First-principles data

PET-OMAD-S (machine-learned potential) gives Pb3SnTe4 in R-3m a ΔHf of -0.4 eV per atom.
HSE06 gives Zr3C2N in I4/mmm a N(E) within ~0.2 eV of EF of 0.174 states/eV per atom, a polycrystalline shear modulus in the Voigt-Reuss-Hill approximation of 196.4 GPa, a Hill-averaged Young's modulus of 467.4 GPa, a single-crystal elastic constant C11 of 508.0 GPa, a single-crystal elastic constant C12 of 132.0 GPa and a single-crystal elastic constant C13 of 112.9 GPa.
HSE06 gives VCuAu2 in I-4m2 (remark: not the ground state; doubtful: the cell isn't fully relaxed) a N(E) within ~0.2 eV of EF of 0.532 states/eV per atom, a spin polarisation in the vicinity of the Fermi level of 36.49 % and a largest on-site spin moment of 2.728 μ_B.
PBEsol predicts that Hf3Zr3As3PN2 in Cm has an atomic volume of 16 Å^3/atom.
optB86b-vdW predicts that NiPt5Cu4Ga2 in C2/m (at 8 GPa) has a N(E) within ~0.4 eV of EF of 0.421 states/eV per atom.
PBEsol gives Ti2VMoN2 in Imm2 (-2% uniaxial strain along [001]) a N(E) within ~0.2 eV of EF of 0.751 states/eV per atom, a strain energy of 3.043 meV per atom and a tension-positive uniaxial stress of -4.085 GPa.
PBEsol predicts that ZnLaLuSiO6 in R3 has a minimum optical phonon frequency ω_min at the Γ point (imaginary modes negative) of 123.2 cm-1, an average high-frequency dielectric constant of 4.660, a directionally averaged long-wavelength refractive index of 2.159 and an optical birefringence (extraordinary minus ordinary) of -0.060.
PBEsol gives Nb3W2Mo in P2/m a bulk elastic modulus of 242 GPa.